DFT results

- Sc3Te in Cmcm: r2SCAN+rVV10 (remark: the magnetic order is undecided) largest atomic moment 0.20 μB, magnetisation 0.12 T, size of the spin polarisation at Fermi level 12 %, lead of parallel spins over the best other order 1 meV per magnetic atom
- Ir2AsO6 in C2/m: PBEsol net magnetic moment 0.0 μB per atom
- Y2Zn3 in Immm, (121) surface: r2SCAN work function 3.5 eV
- kesterite Ag2ZnGeS4 in I-4: QSGW with the vertex band gap by QSGW with the vertex 2.57 eV, least direct gap by QSGW with the vertex 2.57 eV [measured: Ag2ZnGeS4 (tetragonal, I-42m): band gap 2.5 eV]
- La2GaN in C2/m, spin polarisation off: r2SCAN volume 23 Å³ per atom
- Ca2FeRuB2 in P-4m2: r2SCAN+rVV10 volume 19 Å³ per atom
- La3YTi4O14 in R-3m: r2SCAN volume 13 Å³ per atom
- Ba2SiTe2S2 in P21/m: r2SCAN+rVV10 bulk modulus 32 GPa